DFT results

the tin magnesium zinc oxide Sn₄MgZnO₆ (Pm) was studied in AK13, where its median energy of the optical transitions equals 5.039 eV.
the cadmium mercury magnesium selenide CdHgMg₃Se₅ (Cm) was studied in r2SCAN, where its median energy of the optical transitions equals 5.868 eV.
Within HLE17, Mg₂SbAs₃ (Cmc2₁) is found to have a median energy of the optical transitions of 3.500 eV.
NaGaO2 (I-42d) was studied in r2SCAN, where its median energy of the optical transitions equals 10.07 eV.
V₂Se₃SH₂ (Pm) was studied in HSE12, where its median energy of the optical transitions equals 4.364 eV.
SnGe₂C₄Si (I-4) was studied in PBEsol, where its median energy of the optical transitions equals 6.091 eV and its energy of mixing from SnGe6Si and SnC6Si in the I-4 structure equals -146.1 meV/atom.
Within r2SCAN, InAl4As2Sb3 (Cm) is found to have a median energy of the optical transitions of 4.073 eV.
Within HSE06, orthorhombic CaZrO3 (Pnma) is found to have a median energy of the optical transitions of 10.04 eV.
Within r2SCAN, Cu₄In₄Se₅S₃ (Imm2) is found to have a median energy of the optical transitions of 3.783 eV and an energy of mixing from CuInS2 and CuInSe2 in the P-4m2 structure of 5.910 meV/atom.
Within revPBE0, the silver titanium telluride Ag₄TiTe₄ (I-42m) is found to have a median energy of the optical transitions of 4.675 eV.
Lu₄SnGe₃O₁₄ (R-3m) was studied in PBEsol, where its median energy of the optical transitions equals 9.048 eV, its energy of mixing from Lu2Sn2O7 and Lu2Ge2O7 in the Fd-3m structure equals 3.700 meV/atom and its hole mass (harmonic mean over directions) equals 1.571 m_e.
Within GW (G0W0 from HSE06), SrAg2GeS4 (I222) is found to have a median energy of the optical transitions of 6.870 eV.
Within M08-SO, Zn6Cd2SeTe7 (Pmm2) is found to have a median energy of the optical transitions of 6.777 eV.
Within mBJ, Mg4N2HF (Imma) is found to have a median energy of the optical transitions of 8.845 eV.
Th3P4-type Th₃As₄ was studied in TASK, where its median energy of the optical transitions equals 3.452 eV.
Within HLE17, BaRa₂Al₃Si₃H₃ (R3) is found to have a median energy of the optical transitions of 3.276 eV.